DFT results

1. Zn3TeS2 [I212121]: Stillinger-Weber (force field) volume 21.4 Å³ per atom
2. Mn [R-3m], at 10 gigapascals: CHGNet 0.3.0 (machine-learned potential) lowest optical phonon at the zone centre (negative if imaginary) 66.76 cm⁻¹
3. TiMoZr$_{2}$Si$_{4}$ [Pm]: DFT (r2SCAN) mean distance from the Mo site to its 7 nearest neighbours 2.661 Å
4. NiCu4 [I4/m], +1.2% biaxial strain in the (001) plane: DFT (r2SCAN) calculated band gap 0.00 eV; vs experiment: unstrained Cu0.8Ni0.2 (alloy): band gap 0 eV (metallic, no gap)
5. Ca2Mg3Ag [R-3m]: DFT (PBEsol) bulk modulus 37 GPa
6. L12 AlPt$_{3}$, under biaxial strain of +0.8% in the (110) plane: HISS+SOC volume 14.5 Å³ per atom
7. Al$_{2}$PdCuHf$_{2}$ [C2/m]: DFT (PBEsol) (remark: without LO-TO splitting) highest zone-center phonon 443 cm⁻¹
8. BiBa$_{4}$SbO$_{8}$ [Cmmm]: hybrid DFT (HSE06) calculated smallest direct gap 3.221 eV
9. moganite (SiO2) [C2/c], +1.5% biaxial strain in the (010) plane: DFT (r2SCAN) lowest optical phonon at the zone centre (negative if imaginary) 57.27 cm⁻¹, mean electronic relative permittivity 2.337, long-wavelength refractive index (mean over directions) 1.529; vs experiment: unstrained SiO2 (amorphous): electronic permittivity 2.15 (high-frequency dielectric constant), refractive index 1.46 (infrared)
10. CdScLaMg [F-43m], uniaxially strained by -1% along [100]: DFT (PBEsol) (remark: without LO-TO splitting) highest zone-center phonon 216 cm⁻¹
11. ScInAl2N4 [C2/m], at 2 GPa: hybrid DFT (HSE06) calculated band gap 3.21 eV
12. wurtzite InSb [P63mc]: DFT (r2SCAN) (remark: doubtful: the gap is so narrow that the bands may be crossed or inverted) calculated band gap 0.05 eV; vs experiment: InSb (cubic, F-43m): band gap 0.18 eV (300 K)
13. V$_{2}$ZrN$_{3}$ [P4/nmm]: DFT (r2SCAN) formation energy -1.31 eV per atom
14. TaNbNi [Ima2]: DFT (r2SCAN) formation energy -0.21 eV per atom
15. Pt$_{2}$BaAs [I-42d], at 1.5 gigapascals: LAK density of states within about 0.2 eV of the Fermi level 0.262 states/eV per atom
16. MgIrCu$_{2}$ [P4/mmm]: DFT (PBEsol) (remark: without LO-TO splitting) highest zone-center phonon 330 cm⁻¹
17. ScNi3Al4 [Im-3m]: DFT (PBEsol) (remark: doubtful: the cell and its end members may not have kept one structure) energy of mixing from ScAl and NiAl in the Pm-3m structure 310.6 meV/atom
18. TaBaN$_{2}$ [R-3m]: hybrid DFT (HSE06) bulk modulus 180 GPa
19. Al$_{2}$RuNb [P4/mmm]: hybrid DFT (HSE06) formation energy -0.66 eV per atom
20. ZrNbSb [I4/mmm]: DFT (r2SCAN) calculated band gap 0.00 eV
21. Ta$_{4}$Sr$_{2}$Ca$_{3}$Ba$_{3}$O$_{18}$ [P-6]: r2SCAN+D3(BJ) highest zone-centre vibration of the computed cell 841.0 cm⁻¹
22. AuFe$_{4}$Zr [F-43m]: r2SCAN+rVV10 magnetic moment 1.53 μB per atom
23. Hg$_{4}$MgSTe$_{4}$ [Imm2]: DFT (PBEsol) (remark: without LO-TO splitting) highest zone-center phonon 312 cm⁻¹
24. BN [F-43m], +3.6% uniaxial strain along [111]: DFT (LDA) calculated band gap 4.32 eV; vs experiment: unstrained BN (zincblende, F-43m): band gap 6.36 eV (298 K)